Simulation summary

r2SCAN predicts that a Ga atom (bonded to 6 O; 3.86 Å from the defect) at an O vacancy (charge 0; the missing O was bonded to 2 In and 1 Ga; nearest metals In at 1.6 Å, Ga at 1.8 Å, In at 2.7 Å, Ga at 3.0 Å and Ga at 3.3 Å) in a-In-Ga-O (cation ratio In:Ga = 1:2) (remark: not checked against measurements; a learned potential made the glass; with the core hole its sign may differ) has an initial-state ΔBE(Ga 1s) vs. the Ga mean in the defect-free film of -0.26 eV and an initial-state Ga 1s core-level binding energy shift relative to the same atom in the defect-free structure of -0.13 eV.
r2SCAN gives a Ga atom (bonded to 4 O; 3.28 Å from the defect) at interstitial H (charge +1; as a hydroxyl; nearest metals Ga at 2.4 Å, Zn at 2.4 Å, Ga at 2.6 Å, Ga at 3.1 Å and Ga at 3.3 Å) in a-Ga-Zn-O (cation ratio Ga:Zn = 2:1) (remark: not checked against measurements; a learned potential made the glass; without the cell's charged background, about 0.2 eV higher per unit of positive charge; with the core hole its sign may differ) an initial-state ΔBE(Ga 1s) vs. the Ga mean in the defect-free film of 0.05 eV and an initial-state Ga 1s core-level binding energy shift relative to the same atom in the defect-free structure of 0.01 eV.
r2SCAN predicts that a Ga atom (bonded to 4 O; 2.84 Å from the defect) at an O vacancy (charge +2; the missing O was bonded to 3 Ga and 1 Zn; nearest metals Ga at 1.9 Å, Ga at 2.3 Å, Zn at 2.5 Å, Ga at 2.8 Å and Ga at 3.0 Å) in a-Ga-Zn-O (cation ratio Ga:Zn = 5:1) (remark: not checked against measurements; a learned potential made the glass; includes a lasting rearrangement of the glass; without the cell's charged background, about 0.2 eV higher per unit of positive charge; with the core hole its sign may differ) has an initial-state ΔBE(Ga 1s) vs. the Ga mean in the defect-free film of 0.16 eV and an initial-state Ga 1s core-level binding energy shift relative to the same atom in the defect-free structure of 0.24 eV.
r2SCAN gives a Ga atom (bonded to 4 O and 1 H; to 5 O without the defect; 1.82 Å from the defect) at an O vacancy holding two H (charge +2; as one H on metal and a hydroxyl; the missing O was bonded to 3 Ga and 1 Zn; nearest metals Ga at 1.8 Å, Ga at 2.0 Å, Ga at 2.4 Å, Zn at 2.7 Å and Ga at 3.5 Å) in amorphous In-Ga-Zn-O (In:Ga:Zn = 1:4:1) (remark: not checked against measurements; a learned potential made the glass; without the cell's charged background, about 0.2 eV higher per unit of positive charge; with the core hole its sign may differ) an initial-state ΔBE(Ga 1s) vs. the Ga mean in the defect-free film of 0.30 eV and an initial-state Ga 1s core-level binding energy shift relative to the same atom in the defect-free structure of 0.71 eV.
r2SCAN gives a Ga atom (bonded to 5 O; to 4 O without the defect; 3.79 Å from the defect) at interstitial H (charge -1; as H on metal; nearest metals Ga at 1.5 Å, Zn at 2.1 Å, Ga at 2.7 Å, Zn at 2.9 Å and Ga at 3.1 Å) in a-Ga-Zn-O (cation ratio Ga:Zn = 1:1) (remark: not checked against measurements; a learned potential made the glass; usually not the lowest form at this charge; without the cell's charged background, about 0.2 eV higher per unit of positive charge; with the core hole its sign may differ) an initial-state ΔBE(Ga 1s) vs. the Ga mean in the defect-free film of -0.11 eV and an initial-state Ga 1s core-level binding energy shift relative to the same atom in the defect-free structure of -0.11 eV.
r2SCAN gives a Ga atom (bonded to 4 O; to 5 O without the defect; 2.26 Å from the defect) at an O vacancy holding two H (charge +2; as one H on metal and a hydroxyl; the missing O was bonded to 3 Ga; nearest metals Ga at 1.9 Å, Ga at 2.2 Å, Ga at 2.3 Å, In at 3.5 Å and Ga at 3.7 Å) in a-In-Ga-O (cation ratio In:Ga = 1:5) (remark: not checked against measurements; a learned potential made the glass; without the cell's charged background, about 0.2 eV higher per unit of positive charge; with the core hole its sign may differ) an initial-state ΔBE(Ga 1s) vs. the Ga mean in the defect-free film of 0.46 eV and an initial-state Ga 1s core-level binding energy shift relative to the same atom in the defect-free structure of 0.41 eV.
r2SCAN predicts that a Ga atom (bonded to 4 O; 3.68 Å from the defect) at an O vacancy (charge +2; the missing O was bonded to 3 Ga; nearest metals Ga at 2.3 Å, Ga at 2.3 Å, Ga at 2.5 Å, Ga at 3.1 Å and Ga at 3.1 Å) in amorphous Ga2O3 (remark: not checked against measurements; a learned potential made the glass; without the cell's charged background, about 0.2 eV higher per unit of positive charge; with the core hole its sign may differ) has an initial-state ΔBE(Ga 1s) vs. the Ga mean in the defect-free film of 0.28 eV and an initial-state Ga 1s core-level binding energy shift relative to the same atom in the defect-free structure of 0.19 eV.
r2SCAN gives a Ga atom (bonded to 4 O; 3.09 Å from the defect) at an O vacancy holding two H (charge 0; as two H on metals; the missing O was bonded to 3 In and 1 Ga; nearest metals Ga at 1.9 Å, In at 2.3 Å, In at 2.4 Å, In at 2.8 Å and Zn at 3.3 Å) in a-InGaZnO4 at a low density of 5.53 g/cm³ (remark: not checked against measurements; a learned potential made the glass; includes a lasting rearrangement of the glass; with the core hole its sign may differ) an initial-state ΔBE(Ga 1s) vs. the Ga mean in the defect-free film of 0.09 eV and an initial-state Ga 1s core-level binding energy shift relative to the same atom in the defect-free structure of -0.06 eV.
r2SCAN gives a Ga atom (bonded to 5 O; 3.63 Å from the defect) at an O vacancy (charge 0; the missing O was bonded to 1 In and 2 Zn; nearest metals Zn at 1.6 Å, In at 1.6 Å, Zn at 1.9 Å, Ga at 3.4 Å and Ga at 3.6 Å) in amorphous In-Ga-Zn-O (In:Ga:Zn = 1:2:1) (remark: not checked against measurements; a learned potential made the glass; with the core hole its sign may differ) an initial-state ΔBE(Ga 1s) vs. the Ga mean in the defect-free film of -0.28 eV and an initial-state Ga 1s core-level binding energy shift relative to the same atom in the defect-free structure of 0.10 eV.
r2SCAN gives a Ga atom (bonded to 4 O; 3.33 Å from the defect) at interstitial H (charge -1; as a hydroxyl; nearest metals Zn at 2.4 Å, Zn at 2.6 Å, Zn at 2.6 Å, Zn at 2.6 Å and Zn at 2.7 Å) in amorphous Ga-Zn oxide (Ga:Zn = 1:2) (remark: not checked against measurements; a learned potential made the glass; metals trap two of the electrons, and in HSE06 such forms are almost never as stable as charge +1; includes a lasting rearrangement of the glass; without the cell's charged background, about 0.2 eV higher per unit of positive charge; with the core hole its sign may differ) an initial-state ΔBE(Ga 1s) vs. the Ga mean in the defect-free film of 0.17 eV and an initial-state Ga 1s core-level binding energy shift relative to the same atom in the defect-free structure of -0.06 eV.